r2SCAN predicts that the gallium-silicon pair (Ga<sub>As</sub>–Si<sub>As</sub>) in AsGa (net charge -1 e) (remark: such values missed their lab check, which had only other elements; one k-point can split like atoms by about 0.3 eV) has an initial-state Ga 2p binding-energy shift from the perfect crystal (one atom 1.7 Å from the defect's centre) of -0.20 eV, an initial-state Ga 2p binding-energy shift from the perfect crystal (one atom 2.0 Å from the defect's centre) of -1.13 eV, an initial-state Ga 2p binding-energy shift from the perfect crystal (mean over 2 atoms 3.0 Å from the defect's centre) of -0.88 eV, an initial-state Ga 2p binding-energy shift from the perfect crystal (mean over 2 atoms 3.1 Å from the defect's centre) of -0.64 eV, an initial-state Ga 2p binding-energy shift from the perfect crystal (one atom 4.1 Å from the defect's centre) of -0.64 eV and an initial-state Ga 2p binding-energy shift from the perfect crystal (one atom 4.2 Å from the defect's centre) of -0.31 eV.

G0W0@ωB97X-D3(BJ)//ωB97X-D3(BJ) predicts that gaseous Mo(CO)5 (name: pentacarbonylmolybdenum) (remark: not checked against measurements) has a binding energy of occupied level 1 (counted from the highest, with levels of like energy grouped) of 8.2 eV, a binding energy of occupied level 2 (counted from the highest, with levels of like energy grouped) of 13.9 eV, a binding energy of occupied level 3 (counted from the highest, with levels of like energy grouped) of 14.5 eV, a binding energy of occupied level 4 (counted from the highest, with levels of like energy grouped) of 15.1 eV, a binding energy of occupied level 5 (counted from the highest, with levels of like energy grouped) of 15.7 eV and a binding energy of occupied level 6 (counted from the highest, with levels of like energy grouped) of 16.1 eV.

G0W0@ωB97X-D3(BJ)//ωB97X-D3(BJ) predicts that gaseous Nb(NtBu)(NEt2)2 (name: (tert-butylimido)bis(diethylamido)niobium) (remark: not checked against measurements) has a binding energy of occupied level 7 (counted from the highest, with levels of like energy grouped) of 11.2 eV, a binding energy of occupied level 8 (counted from the highest, with levels of like energy grouped) of 11.7 eV, a binding energy of occupied level 9 (counted from the highest, with levels of like energy grouped) of 11.7 eV, a binding energy of occupied level 10 (counted from the highest, with levels of like energy grouped) of 12.1 eV, a binding energy of occupied level 11 (counted from the highest, with levels of like energy grouped) of 12.5 eV and a binding energy of occupied level 12 (counted from the highest, with levels of like energy grouped) of 12.8 eV.

r²SCAN+rVV10 predicts that an unsupported 6-cation-layer (111) slab cleaved from ferroelectric o-HfO<sub>2</sub> (Pca21) (polar axis [001], (1×2) surface cell of 90 Å² with 2 × (OH⁻ adsorbed on the P+ surface, H⁺ on the P− surface) and 2 La_Hf + 1 V_O, dopants at the slab center) (remark: not checked against measurements; sensitive to the arrangement of H; its sign can depend on which middle layer the dopants took) has a change on doping in the vacuum-level step (polarization's positive face minus polarization's negative face) of -0.98 eV.

r²SCAN ΔSCF on r²SCAN+rVV10 geometries gives an O atom (bonded to C; one of 2 alike) of intact adsorbed dicobalt hexacarbonyl tert-butylacetylene on clean (001) face of TiSi<sub>2</sub> in the C54 structure (surface coverage 0.64 nm⁻²) (remark: its lab check passed, but had no case like this; the thin slab distorts; the surface is metastable, as it has a lower form; partly dissociated, with a bond stretched by over 18%; a charge-transfer final state, so the main line may lie higher) a core-level O 1s binding energy (from the Fermi level, calibrated to one measured line) of 532.85 eV.

LAK on r²SCAN geometries gives an O atom (bonded to 3 In and 1 Ga at 2.05 to 2.32 Å) in amorphous oxide with a metal composition of In:Ga:Zn = 3:1:1 (defect-free, melt-quenched sample 5) (remark: such values missed their lab check; a learned potential made the glass; the sign means little, as η is near 1) a quadrupole coupling C_Q of ¹⁷O of 2.56 MHz.

HSE06 gives C on O's site near the interface of amorphous HfO2 on amorphous In3GaZn2O8 (0.5 Å into the amorphous In3GaZn2O8 from interface 1) (remark: one site in one model; one charge is only metastable; the glass itself may hold the carrier; the defect moves or rebonds away from this site; includes a wider rearrangement of the stack; this method missed its lab check) a transition level above valence band of amorphous In3GaZn2O8 (+6/+4) of 2.89 eV and a transition level above valence band of amorphous In3GaZn2O8 (+6/+2) of 2.52 eV.

r2SCAN predicts that an ordered alloy with Ga substituting for 1 of 16 Ge atoms in Ge (Fd-3m) (neutral Ge<sub>15</sub>Ga supercell, space group R3m) (remark: good to about 1 Å³) has a volume change per Ga atom (from the pure host) of 0.8 Å³.

RPBE predicts that a single V adatom on uncoated TiN(100) (remark: the same calculation in r2SCAN+rVV10 missed its lab check on barriers; the program warned about an electronic state) has a hopping diffusion barrier in the easiest direction of 0.398 eV.

RPBE + harmonic transition-state theory on rescaled rev-vdW-DF2 geometries and vibrations gives outward diffusion of N at the stepped Mo(321) surface (the most weakly bound atom of an adsorbed layer of 10.8 N atoms/nm² (6 per cell), with the others left on the surface, from its most stable site up to 2.15 Å deep to that on the surface) (remark: not checked against measurements; metastable, as a structure with another adatom moved lies lower; a whole plane shifted sideways, so it may depend on the slab's size) a log10 of the rate constant in s⁻¹ (200 °C) of -0.1, a log10 of the rate constant in s⁻¹ (300 °C) of 2.2 and a log10 of the rate constant in s⁻¹ (400 °C) of 3.9.

HSE06//r²SCAN+rVV10 predicts that atomic Ru on a single PtSe<sub>2</sub> sheet (1T polytype, isolated adatom) (remark: the same calculation in r2SCAN+rVV10 missed its lab check on barriers; may depend on the cell and k-mesh) has a hopping diffusion barrier in the easiest direction of 0.756 eV.

HSE06 predicts that the barium-vacancy pair (Ba<sub>Hf</sub>–V<sub>O</sub>) in monoclinic HfO<sub>2</sub> (P2<sub>1</sub>/c) (charge -3, spin 1/2, on the O site with 3 Hf at a mean 2.08 Å, about C1 symmetry, nucleus: Ba with 7 O at 2.39 to 3.08 Å, part of the defect, 3.39 Å from the atom with the most spin) has a quadrupole coupling eQVzz/h of ¹³⁷Ba of -116 MHz, a field-gradient asymmetry η of 0.64, a net spin on the atom (in its Voronoi cell) of 0.023 electrons, a net p spin on the atom (in its PAW sphere) of 0.003 electrons and a net d spin on the atom (in its PAW sphere) of 0.007 electrons.

rev-vdW-DF2 gives AlH(CH<sub>3</sub>)<sub>2</sub> on Al-terminated Al<sub>3</sub>Ti(110) with 8.6 preadsorbed CH<sub>3</sub> per nm² (cell cross-section 1.4 nm^2) (remark: this method missed its lab check on clean surfaces; an adsorbed state may be short-lived; the layer has a lower arrangement that the search missed; the layer is metastable; it binds differently on the clean surface) a change in adsorption energy from the clean surface (positive if weaker) of 0.97 eV.

harmonic transition-state theory on r²SCAN+rVV10//rev-vdW-DF2 predicts that the reaction SiH4* → SiH3* + H* on Si-terminated IrSi(011) (axes b < a < c) precovered with 8.9 Cl per nm² (1.57 nm² cell) (remark: the same calculation in rev-vdW-DF2 missed its lab check on clean surfaces' barriers; any barrier to entering the layer is left out) has a log10 of the reaction probability per collision from the gas (300 °C, if the layer doesn't block it) of -4.1.

r2SCAN gives the titanium-hydrogen pair (Ti<sub>Ga</sub>–H<sub>i</sub>) in monoclinic Ga<sub>2</sub>O<sub>3</sub> (Ga site, CN = 6 (O), d<sub>avg</sub> = 2.00 Å, M = 0 μB (q = +2), 1 μB (q = +1), metastable at q = +1) (remark: the pair isn't bound at some charges; this method missed its lab check) a transition level above valence band (+2/+1) of 2.64 eV and a transition level below conduction band (+2/+1) of 0.38 eV.

RPBE//rev-vdW-DF2 predicts that HCOO(ads) on Ir(111) with an initial acetylacetonate coverage of 1.9 per nm² (1.61 nm² cell, acac: acetylacetonate) (remark: the same calculation in rev-vdW-DF2 missed its lab check on clean surfaces; the clean surface's cell may differ in width) has a change in adsorption energy from the clean surface (positive if weaker) of 0.07 eV.

transition-state theory on HSE06-D3(BJ)//r²SCAN+rVV10 with a ωB97M-V cluster correction gives the reaction Ga(CH3)3(g) + H* → Ga(CH3)2* + CH4(g) (exchange with a surface group; the two bonds swap partners) at a surface Ge atom next to Ge on hydrogen-terminated Si(001)-2×1 surface (slab area 2.36 nm² per cell) (remark: not checked against measurements) a log10 of the rate constant of crossing the barrier in s⁻¹ (from the adsorbed state, 800 °C) of 6.5 and a log10 of the rate constant of crossing the barrier in s⁻¹ (from the adsorbed state, 1000 °C) of 7.3.

binary-encounter-Bethe (BEB) theory on G0W0 levels//ωB97X-D3(BJ) gives gaseous PhNO2 (name: nitrobenzene) (remark: not checked against measurements) a total electron-impact ionization cross section at 12 eV of 0.576 Å², a total electron-impact ionization cross section at 15 eV of 2.16 Å², a total electron-impact ionization cross section at 20 eV of 5.48 Å², a total electron-impact ionization cross section at 30 eV of 11.0 Å², a total electron-impact ionization cross section at 50 eV of 16.0 Å² and a total electron-impact ionization cross section at 70 eV of 17.4 Å².

harmonic transition-state theory on RPBE//rev-vdW-DF2 predicts that the splitting of surface-bound AlCl3 into surface-bound AlCl2 and Cl on the Al/Ir-terminated (110) face of IrAl already carrying 15.6 adsorbed iridium atoms per square nanometer (slab cell with a surface area of 1.02 nm²) (remark: an adsorbed state may be short-lived; may be too fast, as any rise to the separated fragments isn't counted) has a log10 of the forward rate constant in s⁻¹ (200 °C) of 10.0, a log10 of the forward rate constant in s⁻¹ (300 °C) of 10.5 and a log10 of the forward rate constant in s⁻¹ (400 °C) of 10.8.

HSE06 gives C on Te's site beside a vacancy of Te in the same plane in free-standing monolayer 2H-MoTe2 (remark: such sites, shapes and spins missed their lab check) a net spin moment (charge +1) of 1 μB, a distance from the C atom to its nearest neighbour, Mo (charge +1) of 1.98 Å, a Bader charge of the C atom (charge +1) of -1.05 e, a net spin moment (charge 0) of 0.0 μB, a distance from the C atom to its nearest neighbour, Mo (charge 0) of 2.01 Å and a Bader charge of the C atom (charge 0) of -1.02 e.

RPBE on r²SCAN geometries predicts that Ir migration by the vacancy mechanism in Al (Fm-3m) (on Al's site, paired with a vacancy of Al) (remark: the same calculation in r2SCAN missed its lab check on differences between solutes) has an activation energy of diffusion with equilibrium vacancies of 1.95 eV and an activation energy of diffusion at a fixed vacancy concentration of 1.41 eV.

LC-ωPBE-D3(BJ)/SMD//B3LYP-D4 gives H<sub>3</sub>O⁺ attack on SiF<sub>3</sub>-SiH<sub>3</sub> (a molecular model of silicon) in water with hydrolysis of the Si–Si bond (extra explicit waters: 3, etchant: 1 M, mechanism: associative) (remark: this method missed its lab check; probably too high, as the hydronium must stay beside the bond) a Gibbs energy barrier at 25 °C (largest rise from the reactants or any minimum reached first) of 184.6 kJ/mol and a log10 of the Eyring rate per bond in s⁻¹ (25 °C, 1 mol/L of etchant) of -19.5.

r²SCAN+rVV10 gives the reaction B-N + HBr → B-Br + H-N of one molecule with one B-N bond in amorphous SiBCN network in which 8% of the atoms are hydrogen (simulation cell Si<sub>28</sub>B<sub>24</sub>N<sub>54</sub>C<sub>8</sub>H<sub>10</sub>) (one typical site, d(B–N) = 1.43 Å, attacked B bound to 2 N + 1 C, leaving N to 2 B + 1 Si, ∠(attacked–leaving–neighbor) = 107°, 120°) (remark: not checked against measurements; the glass is a bond-switching model; this glass's gap and easiest reactions may be those of defects) an energy of the molecule beside the bond before it reacts (relative to the free gas and the empty glass) of -0.76 eV.

CCSD(T)//ωB97X-D3(BJ) predicts that the gas-phase conversion of ReCl<sub>5</sub> to Re(NH<sub>2</sub>NH)Cl<sub>4</sub> via protonolysis by N<sub>2</sub>H<sub>4</sub> with release of HCl (remark: the same calculation in ωB97M-V missed its lab check on activation energies; strong spin-orbit coupling is left out; its basis overbinds saddles with such heavy atoms, so the barrier is probably too low) has an activation enthalpy at 298 K (from separated reactants, triplet path) of -57.7 kJ/mol.